Computed values

compound, space group, method, result
Rh3ZnAl2 intermetallic, P4/mmm, r²SCAN, average interband ε₂ between 800 and 2500 nm 20
CoPt2 intermetallic, I4/mmm, r²SCAN, plasma frequency ωp 6.98 eV; rms Fermi velocity ⟨v_F²⟩^(1/2) 6.48 ×10⁵ m/s; electrical resistivity times electron MFP 7.45 ×10⁻¹⁶ Ω m²; lowest plasma frequency ωp 5.44 eV; largest intraband plasma frequency 7.64 eV; product of resistivity and electron mean free path along the most favourable axis 6.04 ×10⁻¹⁶ Ω m²
ordered Sc3PTe0.5Se1.5, C2/m, r²SCAN, plasma frequency ωp 2.41 eV; rms Fermi velocity ⟨v_F²⟩^(1/2) 3.60 ×10⁵ m/s; electrical resistivity times electron MFP 32.5 ×10⁻¹⁶ Ω m²; lowest plasma frequency ωp 1.60 eV; largest intraband plasma frequency 3.23 eV; product of resistivity and electron mean free path along the most favourable axis 19.1 ×10⁻¹⁶ Ω m²
ordered BaPd2Sn0.5Ge1.5, P-4m2, r²SCAN, n(Ba 5p) per atom summed over filled states 6.0; centroid of the occupied Ba 5p PDOS (EF = 0) -13.30 eV; n(Pd 4d) per atom summed over filled states 9.3; centroid of the occupied Pd 4d PDOS (EF = 0) -3.26 eV; n(Sn 5s) per atom summed over filled states 1.5; centroid of the occupied Sn 5s PDOS (EF = 0) -7.21 eV
ZnMnO3 (zinc manganese oxide), Pnma, r2SCAN+U, electric field gradient Vzz at Zn -4.32 ×10²¹ V/m²; quadrupole asymmetry parameter for zinc 0.13; modulus of the zinc nuclear quadrupole coupling e²Qq/h 12.7 MHz; highest zero-field quadrupole resonance frequency of the Zn nuclei 3.81 MHz; electric field gradient Vzz at Mn 2.53 ×10²¹ V/m²; quadrupole asymmetry parameter for manganese 0.38
La2MgCu intermetallic, P4/mmm, r²SCAN, stiffness matrix element C11 57.6 GPa; stiffness matrix element C12 40.3 GPa; stiffness matrix element C13 34.2 GPa; stiffness matrix element C33 46.8 GPa; stiffness matrix element C44 26.3 GPa; stiffness matrix element C66 22.0 GPa
BaMn2O4 (barium manganese oxide), P21/m, HSE, maximum magnitude of the atomic-sphere moment μ(Mn) 3.33 μ_B
SrAgAlSn2 intermetallic, I-4m2, r²SCAN, electric field gradient Vzz at Sr 1.26 ×10²¹ V/m²; quadrupole asymmetry parameter for strontium 0.00; modulus of the strontium nuclear quadrupole coupling e²Qq/h 9.31 MHz; highest zero-field quadrupole resonance frequency of the Sr nuclei 1.55 MHz; electric field gradient Vzz at Ag -3.33 ×10²¹ V/m²; quadrupole asymmetry parameter for silver 0.00